Simulation summary

- TiTaN3 in R3c, (11-20) surface: r²SCAN surface energy per unit area 1.69 J/m^2
- RbNiO<sub>2</sub> in I-42d, no. 122, (213) face: r²SCAN (remark: may be polar) surface energy per unit area 0.65 J/m^2